Simulation summary

[PET-OMat-S (machine-learned potential)] B19 TiPt, sheared by +2.25% between the [100] and [010] axes: frequency of the lowest Γ-point optical mode (negative values denote imaginary frequencies) = 65.23 cm⁻¹
[PET-MAD-S 1.6 (machine-learned potential)] RbAgCaH4 (#107): heat of formation = -0.03 eV atom⁻¹
[DFT-PBEsol] Pd5InP (#123): volume per atom = 15.2 Å^3/atom
[DFT-PBEsol] Li3VO4 (#121): heat of formation = -2.39 eV atom⁻¹
[MACE-MPA-0 (machine-learned potential)] VCuAl (#129): incompressibility = 138 GPa
[DFT-HSE06] La2PSe (#123): electronic DOS in a window of about ±0.2 eV centered on the Fermi energy = 0.288 states/eV per atom, mean Fermi velocity ⟨v_F⟩ = 8.497 10⁵ m/s
[rMS-RPBEl] AsTeBr (#186), at the lattice parameters of AsSeBr: calculated E_g = 0.62 eV
[DFT-r2SCAN] SrCO3 (#160): hole eff. mass (directional harmonic avg.) = 1.874 m_e